Simulation summary

r²SCAN run on non-crystalline In-Zn oxide of metal composition In:Zn = 2:1, O atom (bonded to 3 In; 3.99 Å from the defect) at an O vacancy (charge +2; the missing O was bonded to 3 In; nearest metals In at 2.0 Å, In at 2.3 Å, Zn at 3.3 Å, In at 3.3 Å and In at 3.6 Å) (remark: such values missed their lab check; a learned potential made the glass; the structure isn't a minimum in HSE06; includes a lasting rearrangement of the glass) finished: quadrupole coupling C_Q of ¹⁷O = 4.95 MHz, field-gradient asymmetry η = 0.39
r²SCAN run on non-crystalline Ga-Zn oxide of metal composition Ga:Zn = 5:1, O atom (bonded to 2 Ga and 1 Zn; 3.44 Å from the defect) at interstitial H (charge -1; as a hydroxyl; nearest metals Zn at 2.5 Å, Ga at 2.5 Å, Ga at 2.6 Å, Ga at 2.6 Å and Ga at 2.8 Å) (remark: such values missed their lab check; a learned potential made the glass; metals trap two of the electrons) finished: quadrupole coupling C_Q of ¹⁷O = 5.43 MHz, field-gradient asymmetry η = 0.56
HSE06 on r²SCAN geometries run on amorphous In-Ga-Zn oxide (In:Ga:Zn = 1:1:2), O atom (neighbours Ga at 1.83 Å (which has 4 O), Zn at 1.92 Å (4 O), Zn at 1.92 Å (4 O); 3.45 Å from the defect) at an O vacancy (charge +2; the missing O was bonded to 4 Zn; nearest metals Zn at 2.2 Å, Zn at 2.5 Å, Zn at 2.6 Å, Ga at 3.3 Å and Ga at 3.6 Å) (remark: such values missed their lab check; a learned potential made the glass) finished: quadrupole coupling C_Q of ¹⁷O = 4.50 MHz, field-gradient asymmetry η = 0.37
LAK on r²SCAN geometries run on non-crystalline Ga-Zn oxide of metal composition Ga:Zn = 1:5, O atom (bonded to 1 Ga and 3 Zn; 3.13 Å from the defect) at an O vacancy (charge +2; the missing O was bonded to 4 Zn; nearest metals Zn at 1.9 Å, Zn at 2.0 Å, Zn at 2.3 Å, Zn at 2.4 Å and Ga at 2.9 Å) (remark: such values missed their lab check; a learned potential made the glass) finished: quadrupole coupling C_Q of ¹⁷O = -2.00 MHz